Simulation summary

* magnesium hydride (MgH2) (Pa-3): DFT (PBE) E − E_rutile 25.41 meV/atom
* RuO2 (Fm-3m): DFT (PBE) (remark: doubtful: it includes the strain energy of another functional's geometry) E − E_rutile 207.9 meV/atom
* anatase TiO2: DFT-LDA E − E_rutile -5.83 meV/atom
* pyrite-type MgF2: DFT-LDA E − E_rutile 41.62 meV/atom
* α-PbO2-type ZnF2: SevenNet-0 (machine-learned potential) E − E_rutile 5.65 meV/atom
* rutile GeO2 (P42/mnm), started as Pnnm: MACE-MPA-0 (machine-learned potential) E − E_rutile 0.000 meV/atom
* rutile SnO2 (P42/mnm), started as Pnnm: DFT (PBEsol) E − E_rutile 0.000 meV/atom
* β-PtO2 (Pnnm): r2SCAN meta-GGA E − E_rutile -40.47 meV/atom